Computed values

Formula, Space group, Theory, r²SCAN energy gap with spin-orbit interaction [eV]
OsOF4, P21/c, r²SCAN+SOC, 1.03